First-principles data

With r²SCAN+rVV10, we obtain for initially bare Mo(211), after adsorbing 1.0 N per nm² (0.97 nm² cell) (remark: from a provisional projection; r2SCAN+rVV10's magnetism here may be an artefact) a ⟨ICOHP⟩ of intact Mo–Mo back bonds, before modification, surface Mo sites taking up 1 added N of -2.40 eV and a back-bond strength as mean ICOHP after modification, intact Mo–Mo bonds of surface Mo bonded to 1 added N of -2.03 eV.